Q: What does DFT-r2SCAN give for chalcopyrite magnesium germanium phosphide?
A: The atomic volume is 22.0 Å^3/atom.

Q: What does MACE-MPA-0 (machine-learned potential) give for the vanadium iron sulfide VFe₂S₄ (Cm, #8)?
A: The atomic volume is 13.9 Å^3/atom.

Q: What does DFT-HSE06 give for the W-Co-Ga compound WCo₄Ga₃ (P4/mmm, #123)?
A: The atomic volume is 11.7 Å^3/atom.

Task: estimate the DFT-r2SCAN result for V8Ta (I4/mmm) (-0.75% biaxial strain in the (001) plane).
Answer: atomic volume 13.8 Å^3/atom

Task: estimate the SevenNet-0 (machine-learned potential) result for NbFe2B4 (Immm).
Answer: atomic volume 8.8 Å^3/atom

Task: estimate the DFT-r2SCAN result for the Cd-Sc-Zr compound CdSc₂Zr (P4/mmm, #123).
Answer: atomic volume 22.9 Å^3/atom

Task: estimate the DFT-PBEsol result for the Co-Pd-In compound CoPd₄In₃ (P2/m, #10) (biaxially strained by +0.8% in the (001) plane).
Answer: atomic volume 16.0 Å^3/atom

Q: What does DFT-r2SCAN give for Pt2P (P4/mmm)?
A: The atomic volume is 15.9 Å^3/atom.